rhombohedral Gd3AmZr4O14 in R-3m, rhombohedral
functional: r²SCAN
electron density-of-states effective mass: 5.4 m₀
effective density of states in the conduction band at 300 K: 3.1e+20 per cm³
gap to the next-higher conduction band in the same spin channel: 0.88 eV
ΔE from CBM to opposite-spin CBM: 0.83 eV
effective mass (holes): 22 m₀
hole density-of-states effective mass: 11 m₀

hexagonal BaZnSi in P6_3/mmc, hexagonal
functional: r²SCAN
mean atomic volume: 26.8 A^3/atom

KTeO2Br in P21/m
functional: r²SCAN
⟨V_Bader⟩(K): 20.6 Å^3
⟨V_Bader⟩(Te): 19.2 Å^3
⟨V_Bader⟩(Br): 41.9 Å^3
⟨V_Bader⟩(O): 16.2 Å^3

tetragonal Sr2CoO2Cl2 in I4/mmm, tetragonal
functional: r2SCAN+U
mean atoms-in-molecules (AIM) charge on Sr: 1.60 e
mean atoms-in-molecules (AIM) charge on Co: 1.27 e
mean atoms-in-molecules (AIM) charge on O: -1.42 e
mean atoms-in-molecules (AIM) charge on Cl: -0.82 e